DFT results

Crystal; Space group; Case; Functional; Remark; Result
an intermediate of the gas-phase ligand exchange NbF5 + Al(N(CH3)2)3 → Nb(N(CH3)2)F4 + Al(N(CH3)2)2F; -; singlet, with both the old and the new bonds; ωB97X-D3(BJ); -; "entropy with respect to the infinitely separated reactants (298 K, 1 bar) -180.6 J/(mol K); net Hirshfeld charge on the first reactant moiety -0.04 e"
TiAl; P4/mmm; slip by 1/6[11-2] on (111), under 3% compressive strain along the plane's normal, counting the work against that constant stress; r2SCAN; "not checked against measurements; a lower, probably false magnetic state was set aside"; "unstable SFE with out-of-plane relaxation only 428 mJ/m²; normalised shear displacement at the peak of the γ-line, out-of-plane relaxation only 0.6; generalised stacking fault energy at complete slip, with relaxation restricted to the normal direction 192 mJ/m²"
ordered Hf0.5Zr0.5O2; #7; substitutional gallium impurity at the hafnium site (Ga(Hf)), net spin 1 μB at charge -2 and 0 μB at charge -3; r2SCAN; "one charge is never the lowest (negative U); the same atoms are lower as another defect; the host also self-traps holes; such energies were too low in their lab check"; vertical emission energy for radiative hole capture at charge state -3 2.89 eV
PdTiSi; #62; r2SCAN structure, axes b < a < c; r²SCAN + spin-orbit coupling; -; "ballistic-limit conductance per cross-sectional area, current crossing the (001) plane 0.0674 ×10¹⁵ S/m²; ballistic-limit conductance per cross-sectional area, current crossing the (100) plane 0.0625 ×10¹⁵ S/m²; ballistic-limit conductance per cross-sectional area, current crossing the (010) plane 0.0758 ×10¹⁵ S/m²; ballistic-limit conductance per cross-sectional area, current crossing the (110) plane 0.0745 ×10¹⁵ S/m²; ballistic-limit conductance per cross-sectional area, current crossing the (101) plane 0.0623 ×10¹⁵ S/m²; ballistic-limit conductance per cross-sectional area, current crossing the (011) plane 0.0744 ×10¹⁵ S/m²"
α-quartz silicon dioxide; #154; substitutional iron impurity at the silicon site (Fe(Si)), net spin 3 μB at charge +1 and 4 μB at charge 0; DD-r²SCAN; -; "mass-weighted displacement ΔQ between charge states +1 and 0 5.05 amu^½ Å; maximum displacement of any atom between the q = +1 and q = 0 geometries 0.37 angstrom"
a-InGaZnO4 (cooling rate 270 K/ps); -; O atom (bonded to 1 In, 1 Ga and 1 Zn at 1.82 to 2.06 Å), defect-free, quenched sample 5; r²SCAN with semicore states; "such values missed their lab check; a learned potential made the glass"; ¹⁷O quadrupolar coupling constant C_Q 6.24 MHz
free pair of neutral calcium and zinc atoms; -; lowest electronic state found, relative to the separate atoms; scalar-relativistic LDA; not checked against measurements; "interatomic potential at 1.1 Å 55.98 eV; interatomic potential at 1.2 Å 37.13 eV; interatomic potential at 1.3 Å 25.01 eV; interatomic potential at 1.4 Å 17.24 eV; interatomic potential at 1.5 Å 12.21 eV; interatomic potential at 1.6 Å 8.885 eV"
the gas-phase reaction Al(N(CH3)2)2F → Al(N(CH3)2)(CH3N)F + CH3; -; -; a collision-limit estimate on PBE0-D3(BJ) with Lindemann falloff; not checked against measurements; upper-limit log10 k (k in s⁻¹) at 300 °C with 100 Pa of N2 as bath gas -12.5
gaseous Rh(CH3CH(CH3)O)(CO)2; -; -; ωB97X-D3(BJ); -; electric dipole moment 2.29 D
HfO2 (hafnia); #137; interstitial nickel (Ni(i)), with the pure elements as reservoirs; HSE06; "a lower state may be missing; a hybrid suits this metal reservoir poorly; not checked against measurements"; "defect formation energy at mid-gap 2.04 eV; most stable charge state with the Fermi level at midgap 2 e; formation energy in the +4 charge state with the Fermi level at the valence band maximum -7.16 eV; formation energy in the +3 charge state with the Fermi level at the valence band maximum -5.72 eV; formation energy in the +2 charge state with the Fermi level at the valence band maximum -4.27 eV; formation energy in the +1 charge state with the Fermi level at the valence band maximum -0.61 eV"
antiparallel bilayer ZrSe2 with eclipsed interfacial anions (AbC CbA stacking); -; sites lettered from the bottom, anions in capitals; r²SCAN+rVV10; not checked against measurements; "relative energy ΔE (reference: AbC AcB stacking) 68.98 meV per unit cell; spacing of the atomic planes bounding the van der Waals gap 3.686 angstrom"
bare Si(001)-2×1; -; "band of the bend of SiH bonded to two Cl and Si (the higher in wavenumber of 2 such; one mode per cell) at the reacting site after the step SiH2Cl2(g) → SiHCl2* + H* (at the two atoms of one dimer (bare Si and bare Si)), 2.4 nm² cell"; r²SCAN+rVV10; the product may have lower forms; ω_harm 780 1/cm
dissociation of adsorbed CHC into C2* and H* on Al-terminated RuAl(100); -; -; harmonic transition-state theory on optB88-vdW//rev-vdW-DF2; the same calculation in rev-vdW-DF2 missed its lab check on barriers; "log10(k_1/s⁻¹), forward step, T = 200 °C 7.1; log10(k_1/s⁻¹), forward step, T = 300 °C 8.1; log10(k_1/s⁻¹), forward step, T = 400 °C 8.8; base-10 logarithm of the per-site reverse rate constant in s⁻¹ at 300 °C and unit coverages 8.7"
AlH2(CH3)* dissociation into AlH2* and CH3* on the Al-terminated θ-CuAl2(001) surface; -; -; r²SCAN+rVV10//rev-vdW-DF2; the same calculation in rev-vdW-DF2 missed its lab check; "energy barrier for the surface reaction from the adsorbed initial state 0.51 eV; transition-state level on the energy profile, with the gas-phase reactant as zero -1.64 eV"
Ga-Zn-O in the amorphous phase (Ga:Zn at. ratio 5:1); -; O atom (bonded to 2 Ga and 2 Zn at 1.91 to 2.06 Å), defect-free, quenched sample 2; HSE06 on r²SCAN geometries; "such values missed their lab check; a learned potential made the glass"; ¹⁷O quadrupolar coupling constant C_Q 3.20 MHz
the gas-phase reaction SiH3(NHtBu) → SiH3(NH2) + Me2C=CH2; -; -; ωB97M(2)//PBE0-D3(BJ); not checked against measurements; ΔH^‡(298 K), single step 299.3 kJ/mol